AlCsSiS4 in #82 by DD-RSH-CAM with spin-orbit coupling -> computed DD-RSH-CAM minimum direct gap minus fundamental gap 0.03 eV